At the r2SCAN meta-GGA level, As migration along the Σ5 (210)[001] symmetric tilt grain boundary in fcc Rh (remark: this method missed its lab check) shows a segregation energy from its most stable site in bulk Rh (negative if bound) of -1.28 eV.